[GGA-PBEsol] Ru3CoSi8 (Pm-3m): density of states within about 0.4 eV of the Fermi level = 0.511 states/eV per atom
[LDA] Si2CGe (P3m1): density of states within about 0.4 eV of the Fermi level = 0.188 states/eV per atom
[GGA-PBE] WTa2C3 (Cmcm): density of states within about 0.4 eV of the Fermi level = 0.384 states/eV per atom
[vdW-DF2] Pt9Al2Ge (P-3m1), on the lattice of Ni9Al2Ge: density of states within about 0.4 eV of the Fermi level = 0.295 states/eV per atom
[PBE+D3(BJ)] ScBN2 (Cm): density of states within about 0.4 eV of the Fermi level = 0.102 states/eV per atom
[GGA-PBE] VMnO4 (P2_1/c), (010)-plane biaxial strain: +2.4%, cell clamped out of plane: density of states within about 0.4 eV of the Fermi level = 0.318 states/eV per atom, spin polarisation near the Fermi level = 73.32 %, largest spin moment on one atom = 2.852 μB, energy relative to the unstrained cell = 16.22 meV/atom, mean in-plane stress, positive in tension = 10.54 GPa
[optB88-vdW] Hf2WMo3N6 (P3m1), -0.75% biaxial strain in the (0001) plane: density of states within about 0.4 eV of the Fermi level = 0.355 states/eV per atom
[PW91] NbZrTi2O8 (I-4m2) (remark: doubtful): density of states within about 0.4 eV of the Fermi level = 0.314 states/eV per atom
[AM05] CrTa5C3N3 (Imm2): density of states within about 0.4 eV of the Fermi level = 0.284 states/eV per atom
[GGA-PBEsol] Ti5NbHf2Si8 (Pmm2), under biaxial strain of +2.4% in the (010) plane: density of states within about 0.4 eV of the Fermi level = 0.572 states/eV per atom, energy relative to the unstrained cell = 8.287 meV/atom, mean in-plane stress, positive in tension = 3.631 GPa
[GGA-PBE] Ba2Ti2Co2As4O (I4/mmm), +2.4% biaxial strain in the (001) plane, other dimensions held: density of states within about 0.4 eV of the Fermi level = 0.685 states/eV per atom, spin polarisation near the Fermi level = 3.95 %, largest spin moment on one atom = 0.642 μB, energy relative to the unstrained cell = 14.09 meV/atom, mean in-plane stress, positive in tension = 4.583 GPa
[r²SCAN] WMg4SiO8 (P3m1): density of states within about 0.4 eV of the Fermi level = 0.401 states/eV per atom
[PBE+D3(BJ)] Al4Cu15 (P4/mmm): density of states within about 0.4 eV of the Fermi level = 0.294 states/eV per atom
[GGA-PBEsol] NbTa2N3 (P-6m2): density of states within about 0.4 eV of the Fermi level = 0.267 states/eV per atom, energy relative to the P63/mmc order = 1.823 meV/atom
[r²SCAN] NbTa2HfN4 (P3m1), 10% unlike-species pairs, P3m1 ordering: density of states within about 0.4 eV of the Fermi level = 0.219 states/eV per atom
[r²SCAN] Sn3ReS8 (P-6m2): density of states within about 0.4 eV of the Fermi level = 0.158 states/eV per atom
[GGA-PBE] W3VGe4Si4 (Imm2), under 7.5 GPa: density of states within about 0.4 eV of the Fermi level = 0.274 states/eV per atom
[GGA-PBE] Sn2NiAu (P3m1): density of states within about 0.4 eV of the Fermi level = 0.442 states/eV per atom
[LDA] Al2CuRu (Cmmm), cell parameters taken from CoCuAl2: density of states within about 0.4 eV of the Fermi level = 0.506 states/eV per atom
[rev-vdW-DF2] TiMo2ReS8 (P-6m2) (remark: doubtful): density of states within about 0.4 eV of the Fermi level = 0.295 states/eV per atom, spin polarisation near the Fermi level = 16.55 %
[GGA-PBEsol] Zn7Nb6 (R-3m), under biaxial strain of -3% in the (0001) plane: density of states within about 0.4 eV of the Fermi level = 0.623 states/eV per atom
[WC] Pt3TaSe8 (P2/m) (remark: doubtful: the average over energy may be far from the value at the Fermi level itself, and can even change the other way): density of states within about 0.4 eV of the Fermi level = 0.365 states/eV per atom
[LAK] ScB12 (Fm-3m), -0.75% biaxial strain in the (110) plane (remark: doubtful): density of states within about 0.4 eV of the Fermi level = 0.075 states/eV per atom
[GGA-PBE] Ca2Cu (Pnma), +2.4% uniaxial strain along [100]: density of states within about 0.4 eV of the Fermi level = 0.784 states/eV per atom